DFT results

crystal & symmetry & theory & result \\
\hline
Ga$_{4}$PdSc & Cmcm & r²SCAN & ρλ product along the least favorable axis 30.8 ×10⁻¹⁶ Ω m² \\
Sn$_{2}$PoS$_{6}$ & P$\bar{3}$1m & r2SCAN+rVV10 & energy separation ΔE to the next valence band 0.61 eV \\
SnHfY & P4/nmm & r²SCAN & heat of formation -0.63 eV atom⁻¹ \\
CuAs$_{2}$Cl & R3m & r2SCAN+rVV10 & m$_{e}$* 0.41 m₀ \\